Crystal & Symmetry & Case & Theory & Remark & Result \\
\hline
baddeleyite-type HfO$_2$ & - & Si substituting for Hf, at the chemical-potential limit giving the lowest formation energy, Δμ(Si) = 0 eV, Δμ(Hf) = -2.11 eV (elemental references) & r²SCAN with HSE06 band edges + a polaron self-interaction correction & not checked against measurements & formation energy with Fermi level at valence band top (charge +1) 1.83 eV \\
gas-phase reaction Ti(C5Me5)(OMe)3 → Ti(C5Me5)(OMe)2 + OMe & - & - & r²SCAN-D4//PBE0-D3(BJ) & not checked against measurements & bond dissociation enthalpy at 298 K 361.6 kJ/mol \\
amorphous gallium-zinc oxide (1:1 Ga:Zn) & - & H atom (neighbours Zn at 2.05 Å (which has 3 O); nearest O at 2.64 and 2.89 Å; H at 0.764 Å) at an O vacancy holding two H (charge +1; as H2; the missing O was bonded to 2 Ga and 2 Zn; nearest metals Ga at 1.9 Å, Zn at 2.4 Å, Zn at 3.0 Å, Zn at 3.0 Å and Ga at 3.1 Å) & LAK on r²SCAN geometries & a learned potential made the glass; this form is never the stable one in HSE06 & net s spin on the atom (in its PAW sphere) -0.003 electrons \\
initially bare surface of amorphous InGaZnO$_4$ with sulfur replacing 3.4 oxygen atoms per square nanometer & - & reaction O(surface) + H2S(g) → S(surface) + H2O(g), 1.16 nm² surface cell & r²SCAN+rVV10 & not checked against measurements; one patch of a glass that a learned potential made & mean reaction energy (from zero up to this coverage) -1.21 eV; mean reaction energy (from 1.7 per nm² up to this coverage) -1.04 eV \\
Li$_2$PtSb & F$\bar{4}$3m & - & r²SCAN + Boltzmann transport with electron-phonon scattering & this method missed its lab check on Hall coefficients for a constant mean free path & ordinary weak-field Hall coefficient at 295 K (negative if electron-like) 2.41 ×10⁻¹⁰ m³/C; phonon-limited Hall mobility at 295 K 15 cm²/(V s) \\
gas-phase reaction CH2CCHCCH → CH2CCCCH + H & - & - & RPBE//PBE0-D3(BJ) & - & reaction enthalpy at 298 K 307.0 kJ/mol \\
amorphous SiO2 with 4.1 F per nm² & - & C atom (bonded to H, C and N; one of 2 alike) of intact adsorbed imidazole, coverage 0.69 per nm² & HSE06 ΔSCF on r²SCAN+rVV10 geometries & not checked against measurements; one small patch, and a learned potential made the glass; the surface is metastable, as it has a lower form & core-level C 1s binding-energy shift (relative to C bonded to H, C and N in gaseous imidazole, 1.37 and 1.37 Å from its heavy neighbours) 1.35 eV \\
NbAs & I41md & free-standing 0.62 nm diameter [100] nanowire, 6 atoms per repeat, as Nb3As3, 300 K, current along the wire & RPBE on rescaled r²SCAN geometries & not checked against measurements & ballistic conductance 4.99 G₀; ballistic conductance per cross-sectional area 1.24 ×10¹⁵ S/m²; ratio to the bulk's ballistic conductance per area 23.2; ratio to the bulk's conductivity (at the same constant relaxation time) 25.6 \\
AlN(0001) surface terminated by NH$_2$ on three quarters of the top Al and by NH$_3$ on the remaining quarter & - & reaction N-H* + Ru(PhEt)(Et-chd) → N-Ru(Et-chd)(PhEt·H)* (Ru(PhEt)(Et-chd) = (1-ethyl-1,4-cyclohexadiene)(ethylbenzene)ruthenium), 1.00 nm² supercell & optB88-vdW//r²SCAN+rVV10 & not checked against measurements; includes a surface proton's move; the polar slab has an unscreened field & reaction energy (from the separated reactants to the adsorbed products) 0.66 eV \\
zircon-type HfSiO$_4$ & - & Si monovacancy, charge -2, spin 1, about C2 symmetry, nucleus: Hf with 8 O at 1.98 to 2.42 Å, 2.13 Å from the atom with the most spin, mean of 2 alike & r²SCAN on HSE06 geometries & this charge is never the stable one & net spin on the atom (in its Voronoi cell) -0.007 electrons \\
r-TiO$_2$ (rutile phase) & - & (101) film at -1% biaxial strain, space group P21/c, the ideal rutile cell's axes & r²SCAN+rVV10 & not checked against measurements & lattice constant a 4.562 Å; lattice constant b 4.538 Å; lattice constant c 2.958 Å; volume per formula unit 30.61 Å³; largest deviation of a cell angle from 90° 0.9 degrees \\
O vacancy near the interface of SiO$_2$ on Si$_{0.75}$Ge$_{0.25}$(001) at the in-plane lattice constant of Si & - & 0.9 Å into the Si0.75Ge0.25 from interface 1, total charge 0, reaction: Si-Si + HF → Si-F + H-Si & DFT-HSE06 & one path at one site in one model; not checked against measurements & reverse barrier 2.38 eV \\